According to r²SCAN+rVV10, Ag2NOF7 (P21, No. 4) has a bulk modulus of 27 GPa. At the r²SCAN+rVV10 level, Heusler ScPd2Sn (Fm-3m, No. 225) shows a bulk modulus of 143 GPa.